* the reaction RuCp2* → Ru(Cp)* + (Cp)* on Ru(10-11): RPBE//rev-vdW-DF2 (remark: the saddle is mainly another motion than the bond's breaking) transition-state energy relative to the gas-phase reactant 1.51 eV
* the reaction Mo(CH2CHCH2)Cp(CO)2* → MoCp(CO)2* + CH2CHCH2* on Mo(110) precovered with 1.1 (Cp) per nm², 1.75 nm² cell: r2SCAN+rVV10//rev-vdW-DF2 (remark: the same calculation in rev-vdW-DF2 missed its lab check on clean surfaces' barriers; the saddle has no imaginary mode on a rigid slab) transition-state energy relative to the gas-phase reactant -5.58 eV